DFT results

Pd3Sn2As (Cmc21) | r²SCAN | unscreened Drude plasma energy: 3.82 eV | lowest of the three principal unscreened plasma energies: 3.54 eV | energy of the lowest-lying plasmon: 15.34 eV | Q_LSP (−ε′/ε″) at 633 nm: 0.18 | solar energy absorption of an opaque layer: 37 % | luminous transmittance of a 10 nm thick film: 22 %
cerium nitride (Fm3̄m) | r²SCAN | unscreened Drude plasma energy: 3.29 eV | energy of the lowest-lying plasmon: 12.80 eV | solar energy absorption of an opaque layer: 64 % | luminous transmittance of a 10 nm thick film: 54 % | interband ε2 averaged over 800–2500 nm: 10